{"formula": "Ga₄N₃P", "sg": "#6", "case": "oxygen substitutional on nitrogen (O_N) (site 3 of 3), site fraction 1/12", "xc": "SevenNet-0+D3(BJ) (machine-learned potential)", "substitutional energy [eV]": -2.00}
{"formula": "Al₂AgTi", "sg": "#123", "case": "neutral antisite titanium on the silver sublattice (Ti_Ag), periodic cell with 32 atoms", "xc": "DFT-r2SCAN", "average outward displacement of the defect's nearest neighbors [Å]": -0.005, "max. displacement of host atoms [Å]": 0.092}
{"formula": "Pd₂ScLa", "sg": "#123", "case": "neutral lanthanum vacancy (V_La), 32-atom supercell, elemental reference states", "xc": "r2SCAN+SOC", "energy of formation [eV]": 0.74}
{"formula": "(001) NiLaGe₂ surface", "sg": "#63", "case": "6.3 Å thick film", "xc": "DFT (LDA)", "workfunction [eV]": 3.93}
{"formula": "(010) ZnHg₃CdSe₅ surface", "sg": "#44", "case": "8.5 Å thick film", "xc": "SG4", "electron affinity (EA) [eV]": 4.45}
{"formula": "Al₇Cu", "sg": "#123", "case": "neutral aluminum vacancy (V_Al) (site 1 of 4), periodic cell with 32 atoms", "xc": "DFT-r2SCAN", "N(E) within ~0.4 eV of E_F [states/eV per atom]": 0.364}
{"formula": "Y₂LaCaC₈", "sg": "#74", "xc": "v2-sregTM", "N(E) within ~0.4 eV of E_F [states/eV per atom]": 0.232}
{"formula": "CdZn5S6", "sg": "R3", "case": "neutral Li interstitial, 24-atom cell, from the pure elements", "xc": "DFT (LDA)", "energy of formation [eV]": 0.85}
{"formula": "NbRu2Al", "sg": "Fm-3m", "xc": "r2SCAN-L", "N(E) within ~0.4 eV of E_F [states/eV per atom]": 0.094}
{"formula": "In4GaAs3Sb2", "sg": "Cm", "case": "(010) surface, 6.6 Å film", "xc": "DFT-HSE06", "electron affinity (EA) [eV]": 4.32}
{"formula": "(101) Ga₄V₂Ca surface", "sg": "#139", "case": "12.1 Å thick film", "xc": "rMS-RPBEl", "remark": "doubtful: it includes the strain energy of another functional's geometry", "specific surface energy [J/m2]": 1.48}
{"formula": "α-GaAgO₂", "case": "hafnium substitutional on gallium (Hf_Ga), site fraction 1/7", "xc": "DFT-r2SCAN", "remark": "doubtful", "substitutional energy [eV]": -3.20}
{"formula": "In3Al2NP4", "sg": "Cm", "case": "Se substituting for P (next to 1 Al and 3 In), 1 in 12", "xc": "r2SCAN+D3(BJ)", "computed maximum bandgap in the neighbourhood of the Fermi energy [eV]": 0.681, "computed HOMO-LUMO energy gap ΔE_HL [eV]": 0.000}
{"formula": "(010) CrNbTe₅ surface", "sg": "#11", "case": "9.6 Å thick film", "xc": "TM", "N(E) within ~0.2 eV of E_F [states/eV per atom]": 0.429, "DOS spin polarization near E_F [%]": 52.01, "highest spin moment of any atom [μ_B]": 3.139}
{"formula": "(100) Ag₃Hf surface", "sg": "#129", "case": "4.8 Å thick film", "xc": "DFT-r2SCAN", "average nearest-neighbor distance [Å]": 2.853, "distance between the top and bottom atomic planes of the slab [Å]": 3.751, "minimum distance between any two atoms [Å]": 2.818}
{"formula": "CoGeO3", "sg": "C2/c", "xc": "DFT-HSE06", "computed energy band gap [eV]": 2.89}
{"formula": "(010) Au₃GeSb surface", "sg": "#2", "case": "12.4 Å thick film", "xc": "vdW-DF2", "remark": "doubtful: it includes the strain energy of another functional's geometry", "specific surface energy [J/m2]": 0.22}
{"formula": "Al₈Ga₃La₃", "sg": "#71", "case": "mercury substitutional on gallium (Hg_Ga) (10-fold site), site fraction 1/9", "xc": "OFR2", "N(E) within ~0.4 eV of E_F [states/eV per atom]": 0.335}
{"formula": "Al₁₂Nb₅Ti₆Ta", "sg": "#107", "xc": "DFT-r2SCAN", "N(E) within ~0.4 eV of E_F [states/eV per atom]": 0.629, "energy of mixing ΔE_mix (reference states: TiNbAl₂ and TaTiAl₂, both in space group P4/mmm) [meV atom⁻¹]": 0.646}
{"formula": "(101̄0) Ga₂Rh₂Ge surface", "sg": "#164", "case": "7.2 Å thick film", "xc": "AM05", "remark": "doubtful", "N(E) within ~0.2 eV of E_F [states/eV per atom]": 0.494}
{"formula": "Al₂B₂P₃Sb", "sg": "#160", "case": "neutral phosphorus vacancy (V_P) (site 3 of 3), periodic cell with 32 atoms", "xc": "DFT-r2SCAN", "computed maximum bandgap in the neighbourhood of the Fermi energy [eV]": 0.249, "computed HOMO-LUMO energy gap ΔE_HL [eV]": 0.249}
{"formula": "Pt₄Ru₅", "sg": "#139", "case": "gold substitutional on platinum (Au_Pt), site fraction 1/12", "xc": "DFT-r2SCAN", "N(E) within ~0.4 eV of E_F [states/eV per atom]": 0.943}
{"formula": "(112̄0) SnInSb surface", "sg": "#156", "case": "6.4 Å thick film", "xc": "r2SCAN+SOC", "workfunction [eV]": 3.99}
{"formula": "(110) CuCoTi₂ surface", "sg": "#225", "case": "8.4 Å thick film", "xc": "DFT-HSE06", "workfunction [eV]": 4.24}
{"formula": "HfNb3V2N6", "sg": "P3m1", "case": "neutral N vacancy (site 1 of 6), 48-atom cell, from the pure elements", "xc": "DFT-PBEsol", "energy of formation [eV]": 2.46}
{"formula": "MoGeSi", "sg": "P4/nmm", "case": "(100) surface, 8.5 Å film", "xc": "DFT-r2SCAN", "N(E) within ~0.2 eV of E_F [states/eV per atom]": 0.463}
{"formula": "TiHf₃C₂N₂", "sg": "#12", "case": "neutral nitrogen self-interstitial (Nᵢ), periodic cell with 48 atoms", "xc": "SG4", "N(E) within ~0.4 eV of E_F [states/eV per atom]": 0.286}
{"formula": "W₄TaS₉Te", "sg": "#160", "xc": "DFT-r2SCAN", "N(E) within ~0.4 eV of E_F [states/eV per atom]": 0.156}
{"formula": "AgPS", "sg": "#62", "case": "selenium substitutional on sulfur (Se_S), site fraction 1/8", "xc": "DFT-r2SCAN", "a-axis length [Å]": 12.04, "unit-cell parameter b [Å]": 3.551, "c-axis lattice parameter [Å]": 5.899, "avg. dopant–NN distance [Å]": 2.232, "ΔV_atom/V_atom [%]": 1.073}
{"formula": "La2AsSe", "sg": "P4/mmm", "case": "(110) surface, 6.1 Å film", "xc": "DFT-r2SCAN", "workfunction [eV]": 2.65}
{"formula": "post-perovskite MgGeO₃", "case": "tantalum substitutional on magnesium (Ta_Mg), site fraction 1/6", "xc": "LAK", "remark": "doubtful", "net spin magnetisation per cell [μ_B]": 0.000, "highest spin moment of any atom [μ_B]": 0.000}
{"formula": "TaHfCa₂N₄", "sg": "#10", "xc": "DFT-PBEsol", "N(E) within ~0.4 eV of E_F [states/eV per atom]": 0.197}